Calculated properties

DFT (r2SCAN) run on ThFeAl4 (Cmcm, orthorhombic) finished: density ρ = 5.99 g/cm^3, energy above the lowest-energy combination of other phases = 74 meV atom⁻¹, cohesive energy = 4.48 eV atom⁻¹, Fermi-level density of states = 0.49 per eV per atom
r2SCAN+rVV10 run on Sr6Bi3O (Cmc2_1, orthorhombic) finished: density ρ = 4.96 g/cm^3, energy above the lowest-energy combination of other phases = 147 meV atom⁻¹, cohesive energy = 3.58 eV atom⁻¹, Fermi-level density of states = 0.40 per eV per atom
r2SCAN+U run on SrCuO2 (Cmcm, orthorhombic) finished: density ρ = 5.33 g/cm^3, energy above the lowest-energy combination of other phases = -8 meV atom⁻¹; vs observed: density = 5.32 g/cm³ (single crystal, X-ray density)
DFT (r2SCAN) run on ReFeSi (Pm) finished: density ρ = 11.67 g/cm^3, energy above the lowest-energy combination of other phases = 205 meV atom⁻¹, cohesive energy = 5.62 eV atom⁻¹, Fermi-level density of states = 0.59 per eV per atom
DFT (r2SCAN) run on LiSr3Pd (Pnma, orthorhombic) finished: density ρ = 3.34 g/cm^3, energy above the lowest-energy combination of other phases = 56 meV atom⁻¹, cohesive energy = 2.44 eV atom⁻¹, Fermi-level density of states = 0.66 per eV per atom
DFT (r2SCAN) run on La3Si2O7Cl3 (P2_1, monoclinic) finished: density ρ = 4.67 g/cm^3, energy above the lowest-energy combination of other phases = -9 meV atom⁻¹, cohesive energy = 6.32 eV atom⁻¹
r2SCAN+U run on CoCO3 (R-3c) finished: density ρ = 4.22 g/cm^3, energy above the lowest-energy combination of other phases = -152 meV atom⁻¹; vs observed: density = 4.2159 g/cm³ (cobalticalcite, X-ray)
r2SCAN+rVV10 run on Mg5SeS4 (I4/mmm, tetragonal) finished: density ρ = 3.03 g/cm^3, energy above the lowest-energy combination of other phases = 11 meV atom⁻¹, cohesive energy = 4.05 eV atom⁻¹
DFT (r2SCAN) run on YAl2Si2 (P-3m1, trigonal) finished: density ρ = 3.31 g/cm^3, energy above the lowest-energy combination of other phases = -13 meV atom⁻¹, cohesive energy = 4.55 eV atom⁻¹, Fermi-level density of states = 0.31 per eV per atom
DFT (r2SCAN) run on K2Mo2O7 (P-1) finished: density ρ = 3.61 g/cm^3, energy above the lowest-energy combination of other phases = -20 meV atom⁻¹, cohesive energy = 5.24 eV atom⁻¹
DFT (r2SCAN) run on AuAl31 (Pm-3m) finished: density ρ = 3.34 g/cm^3, energy above the lowest-energy combination of other phases = 31 meV atom⁻¹, Fermi-level density of states = 0.43 per eV per atom
rev-vdW-DF2 run on Ge3TeSe2 (P3m1) finished: density ρ = 5.69 g/cm^3, energy above the lowest-energy combination of other phases = 8 meV atom⁻¹
r2SCAN+rVV10 run on Pt3S4 (R-3m, rhombohedral) finished: density ρ = 9.52 g/cm^3, energy above the lowest-energy combination of other phases = 110 meV atom⁻¹, cohesive energy = 4.76 eV atom⁻¹, Fermi-level density of states = 0.29 per eV per atom
DFT (r2SCAN) run on ZrTaNi6 (P-6m2, hexagonal) finished: density ρ = 10.48 g/cm^3, energy above the lowest-energy combination of other phases = 11 meV atom⁻¹, cohesive energy = 5.58 eV atom⁻¹, Fermi-level density of states = 0.41 per eV per atom
r2SCAN+rVV10 run on NaTlTe (Pnma, orthorhombic) finished: density ρ = 6.29 g/cm^3, energy above the lowest-energy combination of other phases = 11 meV atom⁻¹, cohesive energy = 2.71 eV atom⁻¹
DFT (r2SCAN) run on La2AuP2O (C2/m, monoclinic) finished: density ρ = 7.22 g/cm^3, energy above the lowest-energy combination of other phases = -58 meV atom⁻¹, cohesive energy = 5.44 eV atom⁻¹, Fermi-level density of states = 0.03 per eV per atom
DFT (r2SCAN) run on Sc2AlB2 (Cmmm, orthorhombic) finished: density ρ = 3.41 g/cm^3, energy above the lowest-energy combination of other phases = 42 meV atom⁻¹, cohesive energy = 5.50 eV atom⁻¹, Fermi-level density of states = 0.26 per eV per atom
vdW-DF-cx run on Ba2S3 (I4_1md, tetragonal) finished: density ρ = 4.45 g/cm^3, energy above the lowest-energy combination of other phases = 32 meV atom⁻¹; vs observed: density = 4.13 g/cm³ (single crystal, X-ray density, X-ray diffraction)
DFT (r2SCAN) run on ErIrP (Pnma, orthorhombic) finished: density ρ = 13.03 g/cm^3, energy above the lowest-energy combination of other phases = 86 meV atom⁻¹, Fermi-level density of states = 0.43 per eV per atom
DFT (r2SCAN) run on Ba2NbO4 (I4/mmm, tetragonal) finished: density ρ = 6.36 g/cm^3, energy above the lowest-energy combination of other phases = 5 meV atom⁻¹, cohesive energy = 6.13 eV atom⁻¹, Fermi-level density of states = 0.29 per eV per atom
DFT (r2SCAN) run on Ti10Sn3Sb3 (P-62m) finished: density ρ = 6.59 g/cm^3, energy above the lowest-energy combination of other phases = 18 meV atom⁻¹, cohesive energy = 4.49 eV atom⁻¹, Fermi-level density of states = 0.53 per eV per atom
r2SCAN+rVV10 run on Hg3(BO3)2 (R-3c, rhombohedral) finished: density ρ = 8.16 g/cm^3, energy above the lowest-energy combination of other phases = -27 meV atom⁻¹, cohesive energy = 4.32 eV atom⁻¹
r2SCAN+rVV10 run on Bi2SeS2 (Pnma) finished: density ρ = 7.14 g/cm^3, energy above the lowest-energy combination of other phases = 4 meV atom⁻¹, cohesive energy = 3.23 eV atom⁻¹
DFT (r2SCAN) run on CaCuSb (P6_3/mmc, hexagonal) finished: density ρ = 5.34 g/cm^3, energy above the lowest-energy combination of other phases = -59 meV atom⁻¹, cohesive energy = 3.63 eV atom⁻¹, Fermi-level density of states = 0.02 per eV per atom
DFT (r2SCAN) run on CaIn5O8 (P4_332, cubic) finished: density ρ = 6.26 g/cm^3, energy above the lowest-energy combination of other phases = 70 meV atom⁻¹, cohesive energy = 4.57 eV atom⁻¹, Fermi-level density of states = 0.07 per eV per atom
DFT (r2SCAN) run on MgRu2O6 (P4_2/mnm, tetragonal) finished: density ρ = 5.60 g/cm^3, energy above the lowest-energy combination of other phases = -67 meV atom⁻¹, cohesive energy = 5.01 eV atom⁻¹
DFT (r2SCAN) run on CuGeSiP3 (Cm, monoclinic) finished: density ρ = 3.85 g/cm^3, energy above the lowest-energy combination of other phases = 7 meV atom⁻¹, cohesive energy = 3.97 eV atom⁻¹
DFT (r2SCAN) run on Si2Se (Cmcm, orthorhombic) finished: density ρ = 3.17 g/cm^3, energy above the lowest-energy combination of other phases = 56 meV atom⁻¹, cohesive energy = 4.16 eV atom⁻¹
r2SCAN+U+rVV10 run on NiCo3O8 (R-3m, rhombohedral) finished: density ρ = 5.10 g/cm^3, energy above the lowest-energy combination of other phases = 189 meV atom⁻¹
DFT (r2SCAN) run on In28Ga3SbO48 (P-1, triclinic) finished: density ρ = 6.96 g/cm^3, energy above the lowest-energy combination of other phases = 28 meV atom⁻¹, cohesive energy = 4.51 eV atom⁻¹
HSEsol run on Cs8Sm7GaGe8Se32 (P1, triclinic) finished: density ρ = 5.07 g/cm^3, energy above the lowest-energy combination of other phases = 19 meV atom⁻¹
DFT (PBEsol) run on Ni2HfSi (P6_3/mmc, hexagonal) finished: density ρ = 10.09 g/cm^3, energy above the lowest-energy combination of other phases = 50 meV atom⁻¹, Fermi-level density of states = 0.72 per eV per atom